Calculated properties

Sn3C2Si3 (No. 156) / hybrid DFT (HSE06) / theoretical band gap 0.00 eV
Ba2RhTaO6 (No. 225) / hybrid DFT (HSE06) / lowest optical phonon at the zone centre (negative if imaginary) 123.5 cm⁻¹
Hf2ZrRh (P4/mmm), +1.6% uniaxial strain along [110], other dimensions held / HSEsol+SOC / theoretical band gap 0.00 eV
Zn4Hg3S6Se (No. 160), at 1 GPa / DFT (r2SCAN) / volume 22.2 Å³/atom
ScLaPt2Al2 (No. 164) / vdW-DF3-opt1 / density of states within about 0.2 eV of the Fermi level 0.695 states/eV per atom
Au3CoNi2O6 (No. 12) / SevenNet-l3i5 (machine-learned potential) (remark: not the ground state) / bulk modulus 129 GPa
MnTa2O6 (No. 12), on the lattice of MnV2O6 / DFT-PBEsol / net moment 0.56 μB/atom
PdPtH6 (No. 148) / hybrid DFT (HSE06) / volume 8.7 Å³/atom